First-principles data

crystal  symmetry  system  theory  remark  isotropic hyperfine interaction with the ²⁹Si nucleus [MHz]  anisotropic part b of the silicon-29 hyperfine interaction (where A∥ = a + 2b) [MHz]
diamond cubic Si  Fd$\bar{3}$m, #227  defect pair of a substitutional arsenic impurity and interstitial fluorine, charge +1, spin 1/2, about Cs symmetry, nucleus: Si with 3 Si at 2.34 to 2.35 Å and 1 As at 2.39 Å, 3.44 Å from the atom with the most spin  DD-PBE0 on HSE06 geometries  this charge is never the stable one; probably depends on the cell's size; the isotropic part lacks core polarization  -20.5  0.22